Simulation summary

MgMoTeO6 in No. 18 by r²SCAN+rVV10 → mean on site force constant (Mg) 136 N/m, mean on site force constant (Mo) 907 N/m, mean on site force constant (Te) 424 N/m, mean on site force constant (O) 246 N/m
ordered Hf0.5Ti0.5N in No. 141 by PBEsol with spin–orbit coupling → resistivity at 300 K (a) 20 μΩ cm, resistivity at 300 K (c) 24 μΩ cm
Ba2RuO2Se2 in No. 12, T = 300 K by DFT (r2SCAN) → lattice thermal conductivity 4.4 W/(m K), isotopically pure lattice thermal conductivity 4.5 W/(m K), lattice thermal conductivity in 100 nm grains 3.1 W/(m K), lattice thermal diffusivity 2.6 mm²/s, isochoric heat capacity 1.68 MJ/(m³ K), heat capacity weighted anharmonic linewidth percent of frequency 1.5
KBrO3 in R3m by hybrid DFT (HSE06) → electronic permittivity 2.65, refractive index 1.63, birefringence 0.132, reflectance below the gap 0.057, electronic polarisability 7.18 Å³ per formula unit [lab value: refractive index = 1.599 (trigonal, at 589 nm, along c)]